DFT results

- Na₅LiO₃ in No. 13: PBE net spin moment 0.00 Bohr magnetons per atom